Computed values

crystal; symmetry; case; functional; density [g/cm³]
Ag2In2GaSn3; C222, no. 21; (100) in-plane biaxial strain of +1%; r2SCAN; 7.699